DFT results

formula, symmetry, method, Hf 5d PDOS per atom integrated over occupied states, occupied Hf 5d band centre relative to the VBM [eV], Zr 4d PDOS per atom integrated over occupied states, occupied Zr 4d band centre relative to the VBM [eV], O 2p PDOS per atom integrated over occupied states, occupied O 2p band centre relative to the VBM [eV]
Sr2HfZrO6, "Fm-3m, cubic", r2SCAN meta-GGA, 1.8, -2.99, 1.8, -3.00, 5.1, -1.87